DFT results

formula  symmetry  theory  result
Au4GaMg3  No. 123  r2SCAN  average Bader volume per Mg atom 5.6 Å3; average Bader volume per Au atom 26.7 Å3; average Bader volume per Ga atom 14.2 Å3
CoRhSi  No. 63  r2SCAN  average Bader volume per Co atom 10.4 Å3; average Bader volume per Rh atom 15.7 Å3; average Bader volume per Si atom 10.2 Å3
Co9Si4Tb  No. 140  r2SCAN  average Bader volume per Tb atom 15.7 Å3; average Bader volume per Co atom 11.6 Å3; average Bader volume per Si atom 12.1 Å3
Ba3O9Tc2Y  No. 194  r2SCAN  average Bader volume per Ba atom 22.8 Å3; average Bader volume per Y atom 11.8 Å3; average Bader volume per Tc atom 9.7 Å3; average Bader volume per O atom 13.3 Å3
CoLa4Ni  No. 11  r2SCAN  average Bader volume per La atom 32.2 Å3; average Bader volume per Co atom 22.2 Å3; average Bader volume per Ni atom 24.0 Å3
KSrBr3  R-3  r²SCAN+rVV10  average Bader volume per K atom 22.2 Å3; average Bader volume per Sr atom 19.8 Å3; average Bader volume per Br atom 46.7 Å3
Ge2RuSc2  No. 127  r2SCAN  average Bader volume per Sc atom 11.0 Å3; average Bader volume per Ru atom 23.0 Å3; average Bader volume per Ge atom 20.6 Å3
AuMg5Pd2  No. 55  r2SCAN  average Bader volume per Mg atom 6.4 Å3; average Bader volume per Pd atom 35.6 Å3; average Bader volume per Au atom 36.9 Å3